Calculated properties

- Co (cobalt metal) [P63/mmc, no. 194], (0001)[1-100] shear at a constant hydrostatic pressure of 4 GPa, other stress components relaxed, stress and strain relative to the hydrostatic state: RPBE true shear stress (at 8.8% shear strain) 6.01 GPa, true shear stress (at 9.6% shear strain) 5.86 GPa, true shear stress (at 10.5% shear strain) 5.48 GPa
- CoFe (equiatomic cobalt-iron) [Pm-3m, no. 221], pure shear stress on the (112) plane in the [-1-11] direction: r2SCAN true shear stress (at 1.4% shear strain) 1.39 GPa, true shear stress (at 3.5% shear strain) 3.24 GPa, true shear stress (at 7% shear strain) 6.06 GPa, true shear stress (at 10.5% shear strain) 8.62 GPa, true shear stress (at 14% shear strain) 10.4 GPa, true shear stress (at 17.5% shear strain) 11.5 GPa
- RhAl (rhodium aluminide) [Pm-3m, no. 221], pure shear stress on the (110) plane in the [001] direction: r2SCAN true shear stress (at 1.4% shear strain) 1.72 GPa, true shear stress (at 3.5% shear strain) 4.25 GPa, true shear stress (at 7% shear strain) 8.10 GPa, true shear stress (at 10.5% shear strain) 11.4 GPa, true shear stress (at 14% shear strain) 14.1 GPa, true shear stress (at 17.5% shear strain) 16.0 GPa
- RuSi (ruthenium monosilicide) [Pm-3m, no. 221], (110)[001] shear at a constant hydrostatic pressure of 8 GPa, other stress components relaxed, stress and strain relative to the hydrostatic state: r2SCAN (remark: past the first instability in r2SCAN) true shear stress (at 35% shear strain) 19.7 GPa
- TiSi2 (titanium disilicide) [P6222, no. 180], C40 crystal, shear plane (0001), shear direction [01-10], cell otherwise free to relax: PBEsol true shear stress (at 21% shear strain) 13.5 GPa, true shear stress (at 24.5% shear strain) 14.7 GPa, true shear stress (at 25.4% shear strain) 14.7 GPa, true shear stress (at 26.2% shear strain) 14.2 GPa, true shear stress (at 28% shear strain) 13.8 GPa
- AlN (aluminium nitride) [F-43m, no. 216], pure shear stress on the (111) plane in the [11-2] direction: PBEsol true shear stress (at 38.5% shear strain) 9.93 GPa
- BeTe (beryllium telluride) [F-43m, no. 216], pure shear stress on the (111) plane in the [11-2] direction: PBEsol true shear stress (at 1.4% shear strain) 0.47 GPa, true shear stress (at 3.5% shear strain) 1.14 GPa, true shear stress (at 7% shear strain) 2.14 GPa, true shear stress (at 10.5% shear strain) 3.00 GPa, true shear stress (at 14% shear strain) 3.73 GPa, true shear stress (at 17.5% shear strain) 4.32 GPa
- Si (elemental silicon) [Fd-3m, no. 227], ordered N-for-Si substitution (1 per 16 Si sites), electrically neutral R3m cell of Si15N, shear loading along [11-2] on (111), fully relaxed apart from the imposed shear: r2SCAN (remark: the cell distorts with no load, and only one orientation of that was followed) true shear stress (at 1.4% shear strain) 0.66 GPa, true shear stress (at 3.5% shear strain) 1.58 GPa, true shear stress (at 7% shear strain) 2.96 GPa, true shear stress (at 10.5% shear strain) 4.10 GPa, true shear stress (at 12.2% shear strain) 4.58 GPa, true shear stress (at 14% shear strain) 4.99 GPa